Formula & Space group & Case & Theory & Remark & Result \\
\hline
W (110), bare & - & reaction HfCl4 → HfCl3* + Cl* at a full inhibitor layer of dichlorodimethylsilane (bound by SiMe2Cl2 → SiC2H6* + 2 Cl*; 2.0 per nm²), surface cell area 1.48 nm² & optB88-vdW//r²SCAN+rVV10 & not checked against measurements; from a constrained structure, not a true saddle; the inhibitors move aside, over an unknown barrier & transition-state energy (relative to the separated reactants) -0.85 eV; activation barrier (from the adsorbed state) 0.30 eV; shift of the transition-state energy by the inhibitor (inhibited less uninhibited surface, each at its best site) 1.60 eV \\
zinc-blende CSi & - & Sr(C), +4 charge state, 1 × 10²⁰ defects per cm³, excluding phonon scattering by free carriers & r²SCAN + T-matrix and Boltzmann transport & this method missed its lab check on dopants that give free carriers; the defect's scattering is probably a little low; rough, as an atom is too loosely held to be harmonic & lattice thermal conductivity at 300 K (with only the defect's force-constant change) 190 W/(m K) \\
InGaZnO4 in the amorphous phase & - & O atom (bonded to 1 In and 3 Zn; 2.61 Å from the defect) at an O vacancy holding one H (charge -1; as H on metal; the missing O was bonded to 3 In; nearest metals In at 1.9 Å, In at 2.0 Å, In at 2.2 Å, Zn at 3.0 Å and In at 3.1 Å) & HSE06 on r²SCAN geometries & such values missed their lab check; a learned potential made the glass; it may ionize in a larger cell; metals trap two of the electrons, and in HSE06 such forms are almost never as stable as charge +1 & quadrupole coupling C_Q of ¹⁷O -1.87 MHz \\
gaseous CrO2F & - & name: fluorodioxochromium & r²SCAN-D4//ωB97X-D3(BJ) & not checked against measurements & anion vertical detachment energy 3.18 eV \\
fcc Cu Σ11 (332)[1-10] symmetric tilt GB with Mn at the boundary & - & on Cu sites, solute coverage 3.34 atoms/nm² & LDA + Landauer transport & the same calculation in r2SCAN missed its lab check on pure metals' clean boundaries; the functionals differ widely on the added resistance; what a magnetic solute adds depends strongly on the functional; may not be converged & specific resistance added to the clean boundary's 0.106 fΩ m²; specific resistance 0.284 fΩ m²; mean electron reflection probability 24.2 %; Landauer conductance per area 0.8520 ×10¹⁵ S/m² \\
near-interface oxygen vacancy in a-SiO2/a-InGaZnO4 & - & z = 0.8 Å into a-InGaZnO4 (z = 0 at interface 1), bonding neighbors: 1 Ga, 1 In, 1 Si & HSE06 & one site in one model & net spin moment (charge state 0) 0.00 μB; shortest distance across the vacancy, Si-In (charge state 0) 2.64 Å \\
boron-doped Si3Ge (P-4m2) containing 3.8×10²⁰ cm⁻³ of substitutional B_Ge (3.12% of that sublattice) & - & neutral dopants arranged periodically in an ordered alloy, fixed undoped r2SCAN cell, without spin-orbit interaction & HSE06 on r²SCAN geometries & not checked against measurements & energy of the conduction valley at 0.33 of the way from Γ to Z relative to the band edge (undoped host) 0.180 eV; change on doping in the energy of the conduction valley at 0.33 of the way from Γ to Z relative to the band edge -0.012 eV \\
Si dangling bond (backed by three N) with added O near the interface of SiO2 on Si3N4 & - & a-Si3N4 side of interface 1, d = 2.0 Å & r2SCAN & one site in one model; the site was built around H, so may be tight; a lower structure may be missing; the defect moves or rebonds away from this site; not checked against measurements & binding energy (positive if bound) relative to a free O atom (charge 0 before and after) 5.82 eV; binding energy (positive if bound) relative to a free O atom (charge -1 before and after) 7.53 eV; binding energy (positive if bound) relative to a free O atom (Fermi level at the VBM of amorphous Si3N4) 5.40 eV; binding energy (positive if bound) relative to a free O atom (Fermi level at mid-gap of amorphous Si3N4) 7.10 eV; binding energy (positive if bound) relative to a free O atom (Fermi level at the CBM of amorphous Si3N4) 7.53 eV \\
α-cristobalite SiO2(101) surface with 4.9 single silanol groups per nm² & - & Mo atom (in Cl4Mo; bonded to 4 Cl, and to O of the surface) of the adsorbed product of the step O-H* + MoCl5 → O-MoCl4* + HCl, adsorbed at an areal density of 0.61/nm² & r²SCAN on r²SCAN+rVV10 geometries & the product may have lower forms; less sure, as electrons probably drifted into a level that the hole pulls down & Bader charge of Mo (with the core hole, counting its charge) 1.87 e; local spin moment of Mo (with the core hole) 0.71 μB; adsorbate's gain of Bader electrons with the core hole (which overstates the charge transfer) 0.37 \\
orthorhombic (Pca2_1) HfO2(001) ferroelectric capacitor with Re(0001) electrodes at zero bias & - & 8-cation-plane film, Re (hcp) strained to match, abrupt contacts, single-domain state, P vs. cubic fluorite & PBEsol on r²SCAN+rVV10 geometries & the same calculation in HSE06 missed its lab check; the electrode is strained by up to 5.3% & electron barrier (interface that the polarization points away from) 1.35 eV; electron barrier (interface that the polarization points toward) 2.33 eV; hole barrier (interface that the polarization points away from) 3.11 eV; hole barrier (interface that the polarization points toward) 2.13 eV \\
HfO2 (polar orthorhombic, Pca2_1) with Zr on 75% of cation sites, dopants filling adjacent cation planes in turn, the planes perpendicular to the orthorhombic c axis of the polar phase & - & polarization flipped uniformly in a stress-free Zr24Hf8O64 cell, Pbcm route with oxygen moving to the other side of the cation planes & LDA & not checked against measurements & switching barrier 139.7 meV per formula unit; energy of the reversed state relative to the start, with the dopants left in place 0.0 meV per formula unit; spontaneous polarization (half the charge switched along c) 66.4 μC/cm² \\
ZrCuGe & Pnma & r2SCAN structure, axes b < a < c & r2SCAN & - & ballistic conductance per area (across the (001) plane) 0.313 ×10¹⁵ S/m²; ballistic conductance per area (across the (100) plane) 0.456 ×10¹⁵ S/m²; ballistic conductance per area (across the (010) plane) 0.336 ×10¹⁵ S/m²; ballistic conductance per area (across the (110) plane) 0.361 ×10¹⁵ S/m²; ballistic conductance per area (across the (101) plane) 0.422 ×10¹⁵ S/m²; ballistic conductance per area (across the (011) plane) 0.334 ×10¹⁵ S/m² \\
amorphous carbon-doped silicon oxide (SiCOH) with a methyl/Si molar ratio of two thirds (represented by Si27C18O45H54) & - & reaction Si-O + NH3 → Si-NH2 + H-O of one molecule with one Si-O bond, scissile bond 1.63 Å, one site picked for low product energy, Si reaction center bound to 3 O and 1 C, departing O bound to 2 Si at 138° from the scissile bond & r²SCAN+rVV10 & not checked against measurements; the glass is a bond-switching model & energy of the molecule beside the bond before it reacts (relative to the free gas and the empty glass) 0.32 eV \\
polar orthorhombic (Pca21) ZrO2 with Bi on 18.8% of the cation sites and compensating vacancies on 4.69% of the O sites & - & stress-free, one quasi-random Zr26Bi6O61 cell & PBEsol & not checked against measurements; a more distorted form of the stress-free polar phase is lower & mean optical permittivity 5.80 \\
gas-phase reaction Hf(nBu)(NMe2)3 → Hf(NMe2)3 + nBu & - & - & a collision-limit estimate on ωB97M(2)//PBE0-D3(BJ) & not checked against measurements & log10 of an upper bound on the high-pressure rate constant in s⁻¹ (200 °C) -15.3; log10 of an upper bound on the high-pressure rate constant in s⁻¹ (300 °C) -9.0; log10 of an upper bound on the high-pressure rate constant in s⁻¹ (400 °C) -4.7 \\
α-Al2O3 & R-3c & Ga on Al's site, neutral, 1e20 defects/cm³ & HSE06 (partly with r²SCAN force constants) + T-matrix and Boltzmann transport & the same calculation in r2SCAN missed its lab check & lattice thermal conductivity at 300 K (perpendicular to c) 31.8 W/(m K); lattice thermal conductivity at 300 K (along c) 32.7 W/(m K) \\